DFT results

compound & case & functional & remark & shortest N(adsorbate)-Ga(surface) bond length [Å] & minimum H-bond length, adsorbate N-H···F (H···acceptor distance) [Å] & largest N-H bond length change upon adsorption [Å] \\
\hline
NH₃ adsorption on fluorinated β-Ga₂O₃(010) (2.9 F_t and 8.7 F_br per nm²) & adsorbed as the whole molecule, 0.73 per square nanometre & r2SCAN+rVV10 & the surface is metastable, as it has a lower form; a bond of the surface opens & 1.97 & 1.79 & 0.016 \\